First-principles data

ordered Si0.5Ge0.5 (Pnma, orthorhombic) was studied in HSE06 (remark: doubtful: the step to a band edge, which was taken from another method's bands, may not hold here), where its calculated band gap Eg equals 0.91 eV. Experiment gives Si0.5Ge0.5 (alloy, amorphous) an optical gap of 1.43 eV (film, hydrogenated a-Si,Ge:H, about 50 at.% Ge, magnetron sputtered, Tauc plot).

B4 MgO was studied in r²SCAN, where its calculated maximum bandgap in the neighbourhood of the Fermi energy equals 4.228 eV and its calculated energy separation between the highest filled and lowest empty states equals 4.228 eV. When MgO (phase not stated) is measured, the band gap is 7.8 eV (bulk value, approximate).

Within LDA+U, a 2D sheet of rhombohedral CrCl3 (R-3, rhombohedral) (2 monolayers) is found to have a largest atomic spin magnetic moment of 3.085 Bohr magnetons.

Hg2CdMgTe4 (Pmm2, orthorhombic) was studied in PBE, where its mean atomic volume equals 36.1 A^3/atom.

Within SevenNet-0 (machine-learned potential), Al3YLa2O9 (P-3m1, trigonal) (remark: doubtful: the cell and its end members may not have kept one structure) is found to have a formation energy referenced to the Pm-3m phases of LaAlO3 and YAlO3 of 2.506 meV/atom.

The (001) surface of Ti2Pd3 (Cmcm) (4.6 Å film) was studied in MACE-MPA-0 (machine-learned potential), where its surface energy per unit area equals 1.42 J m-2.

Ga substituting for Ge in GeSi2N4 (Cc) (1 in 4) was studied in PBEsol, where its calculated maximum bandgap in the neighbourhood of the Fermi energy equals 3.451 eV and its calculated energy separation between the highest filled and lowest empty states equals 0.000 eV.

Mo2VTiS8 (P-1, triclinic) was studied in r2SCAN+rVV10 (remark: doubtful: the cell and its end members may not have kept one structure), where its formation energy referenced to the C2/m phases of VMoS4 and TiMoS4 equals -1.410 meV/atom.

The (111) surface of L12 Pt3Ni (Pm-3m) (6.7 Å film) was studied in PBE (remark: not the ground state), where its nearest-neighbor distance averaged over all atoms equals 2.698 angstrom, its distance between the top and bottom atomic planes of the slab equals 4.478 angstrom and its shortest interatomic distance equals 2.689 angstrom.

Within LDA, N substituting for O (site 8 of 10) in Ta3NbO10 (Pm) (5% N) is found to have a net spin magnetic moment per cell of 1 Bohr magnetons and a largest atomic spin magnetic moment of 0.650 Bohr magnetons.

Within LDA, a (001)-oriented monoclinic TaLaO4 surface (film 3.8 angstroms in thickness) is found to have a surface energy per unit area of 0.97 J m-2.

Within PBE, ordered Mg0.5Zn0.5O (Cmmm, orthorhombic) (+1.6% biaxial strain in the (001) plane, {001} in the parent tetragonal cell) is found to have an a of 7.994 angstrom, a b lattice parameter of 8.017 angstrom and a c of 3.253 angstrom.